Task: estimate the r2SCAN+rVV10 result for Co(EtCp)2 adsorbed on bare Cu(111) (molecular adsorption, coverage 0.67 nm⁻²).
Answer: shortest nonbonded distance from adsorbate C to surface Cu 2.82 Å, largest change in Co-C bond length on adsorption -0.085 Å and largest change in C-C bond length on adsorption 0.022 Å